Calculated properties

CrCo2In [Fm-3m] | DFT-LDA | density of states within about 0.2 eV of the Fermi level: 1.269 states/eV per atom | mean Fermi velocity: 1.193 10⁵ m/s | spin polarisation near the Fermi level: 86.75 % | largest spin moment on one atom: 1.626 μB
NiCuAl [Cmcm], -1.2% biaxial strain in the (010) plane | DFT (PBEsol) | density of states within about 0.2 eV of the Fermi level: 0.284 states/eV per atom | energy relative to the unstrained cell: 3.276 meV/atom | mean in-plane stress, positive in tension: -3.899 GPa
Ti$_{3}$Au [No. 63], on the lattice of Ti3Rh | optPBE-vdW | density of states within about 0.2 eV of the Fermi level: 1.265 states/eV per atom
W$_{2}$MnSe$_{4}$Te$_{2}$ [No. 156] | rVV10 (remark: not the ground state) | density of states within about 0.2 eV of the Fermi level: 0.298 states/eV per atom | spin polarisation near the Fermi level: -31.67 % | largest spin moment on one atom: 2.183 μB
SrAu$_{2}$CuGe [No. 44], on the lattice of SrAu2AgGe | DFT (PBEsol) | density of states within about 0.2 eV of the Fermi level: 0.440 states/eV per atom | Drude plasma energy (mean over directions): 4.885 eV | resistivity times mean free path, ρλ (mean over directions): 15.04 10⁻¹⁶ Ω m²
CaCu5-type SrPt$_{5}$, +2.4% biaxial strain in the (10-10) plane | DFT-LDA | density of states within about 0.2 eV of the Fermi level: 0.660 states/eV per atom
BaLaCoO$_{4}$ [No. 107] | HSE06 hybrid DFT (remark: doubtful: it relaxed to a cell whose proportions differ from the given one's by over 8%) | density of states within about 0.2 eV of the Fermi level: 0.102 states/eV per atom | spin polarisation near the Fermi level: 100 % | largest spin moment on one atom: 2.123 μB
Ta$_{2}$V$_{3}$C$_{2}$N$_{3}$ [No. 187] | vdW-DF-cx | density of states within about 0.2 eV of the Fermi level: 0.526 states/eV per atom
VWN$_{2}$ [No. 25] | revTPSS | density of states within about 0.2 eV of the Fermi level: 0.471 states/eV per atom | mean Fermi velocity: 3.967 10⁵ m/s
TiNbCN [No. 51] | r2SCAN+rVV10 | density of states within about 0.2 eV of the Fermi level: 0.315 states/eV per atom
TlIrTe2 [P-3m1] | optB88-vdW | density of states within about 0.2 eV of the Fermi level: 0.271 states/eV per atom | mean Fermi velocity: 3.775 10⁵ m/s | shear modulus (Hill average): 22.19 GPa | Young's modulus (Hill average): 58.01 GPa | elastic constant C11: 94.72 GPa | elastic constant C12: 40.73 GPa
LaLuZrGa$_{2}$ [No. 119] | optB88-vdW | density of states within about 0.2 eV of the Fermi level: 1.055 states/eV per atom